Within r2SCAN, Cu on Zr's site in monoclinic ZrO2 (space group P21/c) (charge -1) (remark: such values missed their lab check, which had only other elements; the ground state's spin is unsure) is found to have an initial-state Zr 3d core-level binding energy shift relative to the pristine crystal for an atom 3.0 Å from the defect center of -0.11 eV, an initial-state Zr 3d core-level binding energy shift relative to the pristine crystal for an atom 3.2 Å from the defect center of -0.10 eV, an initial-state Zr 3d core-level binding energy shift relative to the pristine crystal for an atom 3.5 Å from the defect center of -0.32 eV, an initial-state Zr 3d BE shift vs. pristine bulk (one atom at 3.6 Å from the defect center, lower-valued of 2 distinct environments there) of -0.23 eV, a Zr 3d BE(defective) − BE(pristine), initial state only, 2-atom mean for the higher-valued of 2 kinds of site at 3.6 Å from the defect centre of -0.12 eV and an initial-state Zr 3d BE shift vs. pristine bulk (one atom at 4.1 Å from the defect center, lower-valued of 2 distinct environments there) of -0.51 eV.